According to DFT (LDA), 4Ha-tantalum diselenide has an average DOS within approximately ±0.4 eV of the Fermi level of 0.679 states/eV per atom.